First-principles data

Hf1 O4 Zr1 [Pc, #7], Al–C defect pair (Al_{Hf}–C_{O}), polar orthorhombic phase, Hf and Zr in alternate (001) planes, charge 0, spin 1/2, on the O site with 2 Hf and 1 Zr at a mean 2.11 Å, about C1 symmetry, nucleus: Hf with 7 O at 2.09 to 2.28 Å, 3.11 Å from the atom with the most spin; r2SCAN on HSE06 geometries; spin-up minus spin-down electron count in the atom's Voronoi cell 0.008 electrons
hexagonal La2O3 [P-3m1], Al on La's site next to Y on La's site, charge +1, spin 1/2, about C1 symmetry, nucleus: La with 7 O at 2.37 to 2.87 Å, 2.58 Å from the atom with the most spin; PBEsol on HSE06 geometries (remark: a lower, rearranged state exists); spin-up minus spin-down electron count in the atom's Voronoi cell -0.005 electrons
diamond-cubic Ge [Fd-3m], vacancy of Ge next to interstitial H, at the measured lattice, charge 0, spin 1/2, about Cs symmetry, nucleus: Ge with 4 Ge at 2.45 to 2.47 Å, 4.17 Å from the atom with the most spin, mean of 2 alike; r2SCAN on HSE06 geometries (remark: probably depends on the cell's size; sensitive to the k-mesh); spin-up minus spin-down electron count in the atom's Voronoi cell 0.038 electrons
zinc-blende GaP [F-43m], Li on Ga's site, charge -1, spin 1/2, about C3v symmetry, nucleus: Ga with 4 P at 2.34 to 2.38 Å, 2.34 Å from the atom with the most spin, mean of 3 alike; r2SCAN on HSE06 geometries; spin-up minus spin-down electron count in the atom's Voronoi cell 0.002 electrons
wurtzite AlN [P63mc], C on N's site next to Ti on Al's site, charge +1, spin 1/2, about C3v symmetry, nucleus: Ti with 3 N at 1.92 Å and 1 C at 1.97 Å, part of the defect, 1.97 Å from the atom with the most spin; PBEsol on HSE06 geometries; spin-up minus spin-down electron count in the atom's Voronoi cell 0.177 electrons
zinc-blende GaAs, Si–H defect pair (Si_{Ga}–Hᵢ), charge +1, spin 1/2, about C3v symmetry, nucleus: Ga with 4 As at 2.43 to 2.45 Å, 2.43 Å from the atom with the most spin, mean of 3 alike; HSE06 hybrid DFT (remark: this charge is never the stable one); spin-up minus spin-down electron count in the atom's Voronoi cell 0.003 electrons; local s-channel spin population (PAW-sphere projection) -0.003 electrons; N_p↑ − N_p↓ in the atom's PAW sphere -0.009 electrons; d-orbital spin population in the atom's PAW sphere 0.008 electrons
monoclinic ZrO2 [P21/c], Rh on Zr's site, charge -2, spin 1/2, about C1 symmetry, nucleus: Zr with 7 O at 1.98 to 2.27 Å, 3.26 Å from the atom with the most spin; PBEsol on HSE06 geometries (remark: this charge is never the stable one); spin-up minus spin-down electron count in the atom's Voronoi cell 0.004 electrons
diamond cubic Si [Fd-3m], Bi on Si's site next to C on Si's site, charge 0, spin 1/2, about C3v symmetry, nucleus: Si with 4 Si at 2.33 to 2.36 Å, 6.46 Å from the atom with the most spin, mean of 3 alike; PBEsol on HSE06 geometries; spin-up minus spin-down electron count in the atom's Voronoi cell 0.015 electrons
monoclinic HfO₂ [P2₁/c, #14], F–Sr defect pair (F_{O}–Sr_{Hf}), charge 0, spin 1/2, on the O site with 3 Hf at a mean 2.08 Å, about C1 symmetry, nucleus: Sr with 1 F at 2.30 Å and 6 O at 2.31 to 2.47 Å, part of the defect, 2.37 Å from the atom with the most spin; PBEsol on HSE06 geometries (remark: this charge is never the stable one); spin-up minus spin-down electron count in the atom's Voronoi cell 0.019 electrons
β-Si₃N₄ [P6₃/m, #176], vanadium on the Si site, charge -1, spin 1, about Cs symmetry, nucleus: Si with 4 N at 1.67 to 1.75 Å, 3.07 Å from the atom with the most spin, mean of 2 alike; HSE06 hybrid DFT; spin-up minus spin-down electron count in the atom's Voronoi cell 0.008 electrons; local s-channel spin population (PAW-sphere projection) 0.002 electrons; N_p↑ − N_p↓ in the atom's PAW sphere 0.002 electrons; d-orbital spin population in the atom's PAW sphere 0.002 electrons
4H-SiC, B–C defect pair (B_{Si}–C_{Si}), 4H polytype, charge 0, spin 1/2, on the quasi-cubic site of Si and the quasi-cubic site of Si, about C1 symmetry, nucleus: Si with 4 C at 1.88 to 1.92 Å, 4.31 Å from the atom with the most spin; PBEsol on HSE06 geometries; spin-up minus spin-down electron count in the atom's Voronoi cell 0.013 electrons
zinc-blende SiGe, Se on the Si site, an ordered alloy, charge +1, spin 1/2, about Td symmetry, nucleus: Si with 4 Ge at 2.38 to 2.40 Å, 2.38 Å from the atom with the most spin, mean of 12 alike; HSE06 hybrid DFT; spin-up minus spin-down electron count in the atom's Voronoi cell 0.009 electrons; local s-channel spin population (PAW-sphere projection) -0.001 electrons; N_p↑ − N_p↓ in the atom's PAW sphere -0.001 electrons; d-orbital spin population in the atom's PAW sphere 0.002 electrons
corundum (Al₂O₃), La–Si defect pair (La_{Al}–Si_{Al}), charge 0, spin 1/2, about C1 symmetry, nucleus: La with 9 O at 2.09 to 2.97 Å, part of the defect, 2.94 Å from the atom with the most spin; DD-PBE0 on HSE06 geometries (remark: this charge is never the stable one); spin-up minus spin-down electron count in the atom's Voronoi cell 0.026 electrons
B1 MgO, Ag on the Mg site, charge +1, spin 1, about Oh symmetry, nucleus: Ag with 6 O at 2.15 Å, part of the defect and with the most spin; r2SCAN on HSE06 geometries; spin-up minus spin-down electron count in the atom's Voronoi cell 0.753 electrons
alpha-GaN, Mn–F defect pair (Mn_{Ga}–Fᵢ), charge +1, spin 1, about Cs symmetry, nucleus: Mn with 1 F at 1.85 Å and 4 N at 1.87 to 1.91 Å, part of the defect and with the most spin; DD-PBE0 on HSE06 geometries (remark: may be spin-contaminated); spin-up minus spin-down electron count in the atom's Voronoi cell 2.533 electrons
tetragonal rutile SnO₂, In–H defect pair (In_{Sn}–Hᵢ), charge +1, spin 1/2, about C1 symmetry, nucleus: Sn with 6 O at 2.01 to 2.18 Å, 2.18 Å from the atom with the most spin; DD-PBE0 on HSE06 geometries; spin-up minus spin-down electron count in the atom's Voronoi cell -0.006 electrons
β-Ga2O3 [C2/m], Li on Ga's site next to Ti on Ga's site, charge 0, spin 1/2, on the Ga site with 4 O at a mean 1.84 Å and the Ga site with 6 O at a mean 2.00 Å, about C1 symmetry, nucleus: Ti with 6 O at 1.75 to 2.21 Å, part of the defect, 4.52 Å from the atom with the most spin; HSE06 hybrid DFT; spin-up minus spin-down electron count in the atom's Voronoi cell 0.000 electrons
cubic Y2O3 [Ia-3], Ca on Y's site next to Zr on Y's site, charge -1, spin 1/2, on the Y site with 6 O at a mean 2.28 Å and the Y site with 6 O at a mean 2.28 Å, about C1 symmetry, nucleus: Zr with 6 O at 2.14 to 2.29 Å, part of the defect and with the most spin; r2SCAN on HSE06 geometries; spin-up minus spin-down electron count in the atom's Voronoi cell 0.228 electrons
zinc-blende InP [F-43m], N on P's site next to a vacancy of In, charge -2, spin 1/2, about Cs symmetry, nucleus: P with 3 In at 2.52 to 2.53 Å, 3.99 Å from the atom with the most spin, mean of 2 alike; DD-PBE0 on HSE06 geometries; spin-up minus spin-down electron count in the atom's Voronoi cell 0.028 electrons
Hf1 O4 Si1 [I4₁/amd, #141], Ni on the Hf site, charge -2, spin 1, about C2v symmetry, nucleus: Si with 4 O at 1.61 to 1.64 Å, 3.71 Å from the atom with the most spin, mean of 2 alike; DD-PBE0 on HSE06 geometries; spin-up minus spin-down electron count in the atom's Voronoi cell 0.001 electrons
Si2N2O [Cmc21], Mn on Si's site, charge -2, spin 5/2, about C1 symmetry, nucleus: Si with 1 O at 1.64 Å and 3 N at 1.64 to 1.75 Å, 3.21 Å from the atom with the most spin; PBEsol on HSE06 geometries; spin-up minus spin-down electron count in the atom's Voronoi cell 0.017 electrons
rutile (TiO₂), vanadium on the Ti site, charge -1, spin 1, about D2h symmetry, nucleus: Ti with 6 O at 1.92 to 2.02 Å, 3.54 Å from the atom with the most spin, mean of 4 alike; r2SCAN on HSE06 geometries; spin-up minus spin-down electron count in the atom's Voronoi cell 0.024 electrons
C [Fd3̄m, #227], Tc on a lattice site, charge 0, spin 1/2, about D2d symmetry, nucleus: Tc with 12 C at 1.83 to 2.59 Å, part of the defect and with the most spin; HSE06 hybrid DFT; spin-up minus spin-down electron count in the atom's Voronoi cell 0.782 electrons; local s-channel spin population (PAW-sphere projection) 0.006 electrons; N_p↑ − N_p↓ in the atom's PAW sphere -0.003 electrons; d-orbital spin population in the atom's PAW sphere 0.752 electrons
argutite (GeO₂), Si–vacancy defect pair (Si_{Ge}–v_{Ge}), charge -2, spin 1, about C1 symmetry, nucleus: Si with 6 O at 1.76 to 1.81 Å, part of the defect, 5.4 Å from the atom with the most spin; r2SCAN on HSE06 geometries; spin-up minus spin-down electron count in the atom's Voronoi cell -0.011 electrons